Calculated properties

MgAl6O10 [Cm, no. 8] was studied in r2SCAN, where its splitting of the top two valence bands equals 0.74 eV.
Within r2SCAN, LaSi2P6 [Cmc21, no. 36] is found to have a splitting of the top two valence bands of 0.16 eV.